First-principles data

## Ti2HfC2N (I4mm, tetragonal)
GGA-PBEsol results
density: 8.189 g/cm³
mean distance to the nearest neighbour: 2.112 Å
lattice constant a: 3.114 Å
lattice constant c: 13.06 Å
mean distance from the Hf site to its 6 nearest neighbours: 2.214 Å

## ScGaN2 (R-3m)
GGA-PBEsol results
density: 5.765 g/cm³
mean distance to the nearest neighbour: 2.162 Å
lattice constant a: 3.106 Å
lattice constant c: 14.76 Å
mean distance from the Ga site to its 6 nearest neighbours: 2.150 Å

## VMo2B6 (R-3m, rhombohedral)
GGA-PBEsol results
density: 6.802 g/cm³
mean distance to the nearest neighbour: 1.939 Å
lattice constant a: 5.244 Å
lattice constant c: 9.461 Å
mean distance from V to its 12 nearest neighbours: 2.352 Å
mean distance from Mo to its 12 nearest neighbours: 2.355 Å

## pyrite-type RhSe2
GGA-PBEsol results
density: 8.058 g/cm³
lattice constant a: 5.991 Å
mean distance from the Rh site to its 6 nearest neighbours: 2.485 Å
expt.: density = 8.012 g/cm³ (pyrite, powder, X-ray density), a = 6.002 Å (pyrite)

## CaLi (Pm-3m)
GGA-PBEsol results
density: 1.277 g/cm³
mean distance to the nearest neighbour: 3.412 Å
lattice constant a: 3.939 Å
mean distance from the Li site to its 8 nearest neighbours: 3.412 Å

## NbZn2 (Fd-3m, cubic)
GGA-PBEsol results
density: 8.571 g/cm³
mean distance to the nearest neighbour: 2.627 Å
lattice constant a: 7.025 Å
mean distance from the Nb site to its 16 nearest neighbours: 2.945 Å

## NaCl-type YAs
GGA-PBEsol results
density: 5.729 g/cm³
mean distance to the nearest neighbour: 2.874 Å
lattice constant a: 5.748 Å
mean distance from the Y site to its 6 nearest neighbours: 2.874 Å
expt.: density = 5.59 g/cm³ (298 K), a = 5.796 Å (NaCl structure)

## rock-salt SnSb (Fm-3m)
GGA-PBEsol results
density: 7.091 g/cm³
mean distance to the nearest neighbour: 3.042 Å
lattice constant a: 6.085 Å
mean distance from the Sb site to its 6 nearest neighbours: 3.042 Å
expt.: density = 6.94 g/cm³ (B1), a = 6.142 Å (cubic B1)